First-principles data

r2SCAN's bands fitted to HSE06's (with spin-orbit coupling) run on monoclinic ZrTeS (P21/m), temperature: 600, bands: hse06, doping: 20 finished: bandgap of the input band structure (HSE06 with spin-orbit coupling, negative if the bands overlap) = 0.08 eV
r2SCAN's bands fitted to HSE06's (with spin-orbit coupling) run on rhombohedral GaSi2As (R3m) finished: bandgap of the input band structure (HSE06 with spin-orbit coupling, negative if the bands overlap) = 0.42 eV
r2SCAN's bands fitted to HSE06's (with spin-orbit coupling) run on cubic Cu16O7 (copper oxide) (I-43m), temperature: 600, bands: hse06, doping: 21 finished: bandgap of the input band structure (HSE06 with spin-orbit coupling, negative if the bands overlap) = 2.14 eV
r2SCAN's bands fitted to HSE06's (with spin-orbit coupling) run on monoclinic BaSe2 (barium selenide) (C2/c), temperature: 600, bands: hse06, doping: 19 finished: bandgap of the input band structure (HSE06 with spin-orbit coupling, negative if the bands overlap) = 1.56 eV